Computed values

When beta′-molybdic oxide is calculated with r2SCAN+U, the shear modulus is 42 GPa and the Young's modulus is 89 GPa.

When ScHfRuRh (F-43m) is calculated with r2SCAN meta-GGA, the shear modulus is 84 GPa and the Young's modulus is 217 GPa.

When Sc3GeN (P4/mbm) is calculated with GGA-PBEsol, the shear modulus is 77 GPa and the Young's modulus is 191 GPa.

We ran r2SCAN+rVV10 on 3R-LaCuO2 and found that its shear modulus is 26 GPa and its Young's modulus is 72 GPa.